DFT results

Compound & Symmetry & Case & Method & Remark & Result & expt. \\
\hline
ordered Ba0.5Ca0.5FCl & Imma & - & GGA-PBE & doubtful: the cell and its end members may not have kept one structure & ΔE_mix vs. P4/nmm CaFCl and P4/nmm BaFCl 33.26 meV atom⁻¹ & - \\
TiCu & P-6m2 & neutral titanium on the copper site, Cu-rich case, periodic cell with 36 atoms & optB88-vdW & doubtful: it includes the strain energy of another functional's geometry & formation enthalpy -0.67 eV & - \\
TiPd2Ag & Pmmn & - & GGA-PBE & - & a 4.619 Å; unit-cell parameter b 5.669 Å; unit-cell edge length c 4.823 Å; ρ 9.694 g cm⁻³; mean NN distance 2.788 Å; smallest interatomic separation 2.788 Å & - \\
ordered Sn0.5Ge0.5Se0.5Te0.5(0 1 0) slab & R3m & thickness t = 6.3 Å & optB88-vdW & - & ionization energy 4.73 eV & - \\
hexagonal ZnTe(11-20) slab & P6_3mc & thickness t = 4.3 Å & DFT-LDA & - & ionization energy 5.76 eV & ZnTe (phase not stated): ionisation energy = 5.76 eV (photothreshold) \\
ordered SnPtS3.5Se0.5 & P3m1 & neutral interstitial sulfur, 36-atom cell, μi = μi(pure element) & PBE+D3(BJ) & - & formation enthalpy 0.91 eV & - \\
GeSi3 & C2/m & Ga substituting for Ge, 1 in 8 & revTPSS & - & calculated largest energy gap near the Fermi level 0.385 eV; calculated electronic gap between occupied and empty levels 0.000 eV & - \\
GeSb2Se2Te2 & R3m & sheet, 1 layer & rev-vdW-DF2 & - & cleavage energy 0.34 J/m2 & - \\
SrMgSeTe(11-20) slab & R3m & thickness t = 6.5 Å & AM05 & - & surface formation energy 0.56 J/m2 & - \\
TiSi & - & (100) film, with a thickness of about 7 Å & GGA-PBE & - & a 3.810 Å; unit-cell parameter b 4.192 Å; mean NN distance 2.639 Å; height difference Δz between the highest and lowest atoms 5.532 Å & - \\
Ru2CoAl3 & Cmmm & (100) surface, 4.1 Å film & r²SCAN & - & work function Φ 4.76 eV & - \\
SrCdSnH2 & P3m1 & - & r²SCAN & - & volume per atom 19.4 Å^3/atom & - \\